Relaxed structures from a DFT study of these cases:
- the reaction Mg(tfac)* + F* + Htfac(g) → Mg(tfac)2* + HF(g) (tfac = trifluoroacetylacetonate) at a top Mg atom (originally bonded to 5 F) on MgF2(110)
- the reaction Mg(tfac)2* → Mg vacancy + Mg(tfac)2(g) (tfac = trifluoroacetylacetonate) at a top Mg atom (originally bonded to 5 F) on MgF2(110)
- the reaction Mg* + 2 F* → Mg vacancy + MgF2(g) at a top Mg atom (originally bonded to 5 F) on MgF2(110)
- the reaction Mg* + 2 F* + 2 Htfac(g) → Mg vacancy + Mg(tfac)2(g) + 2 HF(g) (tfac = trifluoroacetylacetonate) at a top Mg atom (originally bonded to 5 F) on MgF2(110)
- the vacancy left by removing a top Mg atom (originally bonded to 5 F) and 2 F on MgF2(110)
- the etch reaction MgF2(s) + 2 Htfac(g) → Mg(tfac)2(g) + 2 HF(g) (tfac = trifluoroacetylacetonate) of bulk MgF2 (P42/mnm)
- a top Mg atom (originally bonded to 5 F) carrying 1 tfac (the surface has 1 F fewer; tfac = trifluoroacetylacetonate) on MgF2(110)
- a top Mg atom (originally bonded to 5 F) carrying 2 tfac (the surface has 2 F fewer; tfac = trifluoroacetylacetonate) on MgF2(110)

They can include metastable forms and reference structures, such as a clean host or a free molecule. Learned potentials proposed many of the starting structures, and made any amorphous part.

A slab (C10F100H8Mg48O4), relaxed in r2SCAN+rVV10 with the first 40 atoms held:
170
Lattice="13.0206 0 0 6.5103 12.1487 0 0 0 30" pbc="T T F"
F 0.002 -0.001 6
F 6.512 -0.001 6
F 6.512 3.036 6
F 13.023 3.036 6
F 6.512 6.074 6
F 13.022 6.073 6
F 6.512 9.111 6
F 13.022 9.111 6
Mg 6.51 1.518 7.135
Mg 13.02 1.518 7.135
Mg 6.51 4.555 7.135
Mg 13.02 4.555 7.135
Mg 6.51 7.592 7.135
Mg 13.02 7.592 7.135
Mg 6.51 10.629 7.135
Mg 13.02 10.629 7.135
F 2.028 1.517 7.167
F 4.482 1.518 7.162
F 8.538 1.517 7.167
F 10.992 1.518 7.162
F 4.481 4.555 7.162
F 8.538 4.554 7.167
F 10.992 4.554 7.162
F 15.048 4.555 7.167
F 4.481 7.592 7.163
F 8.538 7.591 7.167
F 10.992 7.591 7.162
F 15.048 7.592 7.167
F 8.538 10.629 7.167
F 10.992 10.629 7.162
F 15.048 10.629 7.167
F 17.503 10.629 7.162
Mg 3.255 -0.001 7.346
Mg 9.765 -0.001 7.346
Mg 3.255 3.036 7.346
Mg 9.765 3.036 7.346
Mg 3.255 6.074 7.346
Mg 9.765 6.073 7.346
Mg 9.765 9.11 7.346
Mg 16.275 9.111 7.346
F 6.496 0.004 8.542
F 13.012 0.001 8.541
F 13.01 3.036 8.547
F 6.496 6.066 8.542
F 13.009 6.066 8.536
F 6.494 9.115 8.542
F 13.004 9.116 8.54
F 6.498 3.034 8.553
F 16.312 9.109 9.247
F 3.286 0.01 9.274
F 9.797 0.023 9.259
F 3.284 3.044 9.287
F 9.797 3.035 9.278
F 3.281 6.047 9.268
F 9.794 6.046 9.258
F 9.793 9.126 9.252
F 1.312 1.515 10.488
F 7.817 1.517 10.518
Mg 6.529 3.035 10.529
Mg 13.042 3.031 10.515
F 7.815 4.551 10.518
F 14.323 4.555 10.526
Mg 6.525 6.079 10.51
Mg 13.036 6.087 10.493
F 5.224 7.595 10.546
F 7.819 7.598 10.458
Mg 9.772 7.591 10.496
F 11.731 7.602 10.527
F 14.328 7.602 10.458
Mg 16.284 7.587 10.521
Mg 6.526 9.107 10.52
Mg 13.035 9.113 10.517
F 7.823 10.622 10.482
Mg 9.773 10.637 10.545
F 14.331 10.624 10.468
Mg 16.29 10.632 10.502
Mg 6.54 12.141 10.506
Mg 13.042 12.141 10.506
Mg 3.27 1.524 10.57
F 5.229 1.514 10.586
Mg 9.78 1.534 10.587
F 11.75 1.509 10.589
Mg 3.261 4.548 10.613
F 5.225 4.547 10.596
Mg 9.778 4.538 10.588
F 11.748 4.549 10.585
F 11.729 10.633 10.562
F 18.255 10.635 10.563
F 9.741 6.114 11.783
F 16.232 6.12 11.818
F 9.734 9.094 11.787
F 16.256 9.121 11.776
F 16.251 12.112 11.785
F 3.186 0.002 11.855
F 3.182 2.991 11.892
F 9.746 3.035 11.873
F 6.592 3.024 12.541
F 13.158 2.986 12.524
F 6.625 6.134 12.479
F 13.091 6.147 12.461
F 6.604 9.11 12.509
F 13.115 9.101 12.502
F 6.7 12.131 12.499
F 13.107 12.093 12.481
F 4.591 4.655 13.578
Mg 9.816 0.001 13.691
F 4.555 1.512 13.683
F 11.072 1.472 13.678
F 11.081 4.613 13.665
Mg 13.056 4.625 13.742
Mg 9.793 6.054 13.69
Mg 9.796 9.078 13.691
Mg 16.315 9.118 13.678
F 11.081 10.544 13.739
Mg 6.577 1.456 13.807
Mg 13.011 1.454 13.814
Mg 6.555 4.598 13.8
F 15.06 4.575 13.798
Mg 3.283 6.099 13.767
F 4.535 7.626 13.823
F 17.56 10.618 13.8
Mg 9.909 12.096 13.776
F 8.555 1.457 13.863
Mg 9.826 3.04 13.919
Mg 3.402 3.111 13.864
F 8.534 4.588 13.853
Mg 6.545 7.59 13.922
F 11.036 7.575 13.871
Mg 13.064 7.608 13.914
F 15.078 7.632 13.915
Mg 6.562 10.595 13.908
Mg 13.083 10.599 13.903
F 8.575 7.578 13.961
F 8.6 10.609 13.969
F 15.101 10.632 13.965
O 2.119 1.397 14.669
F 6.471 6.041 15.038
F 13.069 6.047 15.019
F 12.972 12.144 15.027
F 19.407 12.13 15.028
O 13.014 3.075 15.073
F 6.526 9.102 15.075
F 13.022 9.108 15.077
O 6.437 2.974 15.167
F 10.007 3.07 15.752
O 3.689 3.521 15.757
F 10.284 11.915 15.85
C 2.004 1.366 15.974
F 16.336 6.22 16.004
C 13.234 3.001 16.319
C 6.489 3.079 16.442
C 4.331 4.191 16.609
C 2.961 0.438 16.73
C 1.158 2.056 16.79
H 8.515 2.587 16.794
H 7.37 1.258 16.928
H 12.644 4.921 16.906
H 11.426 3.669 17.062
C 5.59 3.943 17.11
C 3.543 5.397 17.112
C 7.518 2.315 17.175
C 12.492 3.887 17.23
F 8.819 11.66 17.424
F 3.766 1.095 17.561
F 15.355 5.078 17.574
H 1.267 1.915 17.857
H 5.896 4.404 18.038
F 4.158 6.148 18.01
H 7.447 2.458 18.25
H 12.778 3.759 18.271
